single Ag atom adsorbed on clean GaN(10-10) by transition-state theory on rev-vdW-DF2 with r2SCAN+rVV10's prefactor (remark: the same calculation in r2SCAN+rVV10 missed its lab check on barriers; the prefactor is assumed, and may be tenfold off) -> adatom hop rate per path along the second-easiest diffusion direction at 25 °C 3700 s⁻¹, adatom hop rate per path along the second-easiest diffusion direction at 100 °C 220000 s⁻¹, adatom hop rate per path along the second-easiest diffusion direction at 250 °C 2.2e+07 s⁻¹, adatom hop rate per path along the second-easiest diffusion direction at 400 °C 2.9e+08 s⁻¹
single N_ad on clean W2N(001) (β-Mo2N type, tetragonal) by transition-state theory on rev-vdW-DF2 (remark: the same calculation in r2SCAN+rVV10 missed its lab check on barriers; the adatom is metastable, as it's lower once it enters or rearranges the surface; the surface is metastable, as it has a lower form) -> adatom hop rate per path along the second-easiest diffusion direction at 25 °C 8.9e-07 s⁻¹, adatom hop rate per path along the second-easiest diffusion direction at 100 °C 0.0062 s⁻¹, adatom hop rate per path along the second-easiest diffusion direction at 250 °C 150 s⁻¹, adatom hop rate per path along the second-easiest diffusion direction at 400 °C 39000 s⁻¹
single Ta atom adsorbed on clean AlN(10-10) by transition-state theory on HSE06//r2SCAN+rVV10 with r2SCAN+rVV10's prefactor (remark: the same calculation in r2SCAN+rVV10 missed its lab check on barriers; assumes that the spin changes freely along the path) -> adatom hop rate per path along the second-easiest diffusion direction at 25 °C 1.6e-38 s⁻¹, adatom hop rate per path along the second-easiest diffusion direction at 100 °C 2.9e-28 s⁻¹, adatom hop rate per path along the second-easiest diffusion direction at 250 °C 1.3e-16 s⁻¹, adatom hop rate per path along the second-easiest diffusion direction at 400 °C 4e-10 s⁻¹
Rh_1 on Ru(10-10) by transition-state theory on PBEsol (remark: the same calculation in r2SCAN+rVV10 missed its lab check on barriers) -> adatom hop rate per path along the second-easiest diffusion direction at 25 °C 1.5e-11 s⁻¹, adatom hop rate per path along the second-easiest diffusion direction at 100 °C 6.7e-07 s⁻¹, adatom hop rate per path along the second-easiest diffusion direction at 250 °C 0.13 s⁻¹, adatom hop rate per path along the second-easiest diffusion direction at 400 °C 110 s⁻¹
isolated zinc atom adsorbed on pristine monoclinic ZrO2(-111) by transition-state theory on rev-vdW-DF2 with r2SCAN+rVV10's prefactor (remark: the same calculation in r2SCAN+rVV10 missed its lab check on barriers; the prefactor is assumed, and may be tenfold off) -> adatom hop rate per path along the second-easiest diffusion direction at 25 °C 3.5e+11 s⁻¹, adatom hop rate per path along the second-easiest diffusion direction at 100 °C 7.7e+11 s⁻¹
single Cu atom adsorbed on clean InP(110) by transition-state theory on HSE06//r2SCAN+rVV10 with r2SCAN+rVV10's prefactor (remark: the same calculation in r2SCAN+rVV10 missed its lab check on barriers) -> adatom hop rate per path along the second-easiest diffusion direction at 25 °C 2.9 s⁻¹, adatom hop rate per path along the second-easiest diffusion direction at 100 °C 690 s⁻¹, adatom hop rate per path along the second-easiest diffusion direction at 250 °C 350000 s⁻¹, adatom hop rate per path along the second-easiest diffusion direction at 400 °C 1.1e+07 s⁻¹
lone nickel adatom on Ni(110) by transition-state theory on r2SCAN+rVV10 with RPBE's prefactor (remark: this method missed its lab check on barriers) -> adatom hop rate per path along the second-easiest diffusion direction at 25 °C 1.3e-10 s⁻¹, adatom hop rate per path along the second-easiest diffusion direction at 100 °C 4.1e-06 s⁻¹, adatom hop rate per path along the second-easiest diffusion direction at 250 °C 0.52 s⁻¹, adatom hop rate per path along the second-easiest diffusion direction at 400 °C 360 s⁻¹
isolated molybdenum adatom on the (110) surface of copper subjected to 1.5% tensile biaxial strain by transition-state theory on PBEsol with r2SCAN+rVV10's prefactor (remark: not checked against measurements; the adatom is metastable, as it's lower once it enters or rearranges the surface) -> adatom hop rate per path along the second-easiest diffusion direction at 25 °C 7.3e-16 s⁻¹, adatom hop rate per path along the second-easiest diffusion direction at 100 °C 2.6e-10 s⁻¹, adatom hop rate per path along the second-easiest diffusion direction at 250 °C 0.00056 s⁻¹, adatom hop rate per path along the second-easiest diffusion direction at 400 °C 1.8 s⁻¹